Simulation summary

We ran PBEsol on Ga3AlN2P2 (P3m1, #156) (+0.75% axial strain in the [11-20] direction) and found that its lattice parameter along the a axis is 3.500 angstrom, its cell length c is 11.65 angstrom, its ρ_calc is 4.361 g/cm3, its mean nearest-neighbour (NN) spacing is 2.047 angstrom, its shortest center-to-vertex distance in the P coordination polyhedron is 2.257 angstrom and its longest P–neighbour distance in the first coordination sphere is 2.351 angstrom.